Calculated properties

MgAg5Ga6 (C2/m) by r2SCAN meta-GGA → optical reflectivity R at 450 nm 83 %, optical reflectivity R at 550 nm 82 %, optical reflectivity R at 633 nm 83 %, optical reflectivity R at 650 nm 83 %
orthorhombic Ag3AuTe2 (Ibam, #72) by r2SCAN+rVV10 → optical reflectivity R at 450 nm 45 %, optical reflectivity R at 550 nm 43 %, optical reflectivity R at 633 nm 43 %, optical reflectivity R at 650 nm 43 %